[DFT (r2SCAN)] Mn4Sb3Te [P-6m2]: sizes of spin moments (with spin-orbit coupling, Sb) = 0.14 μB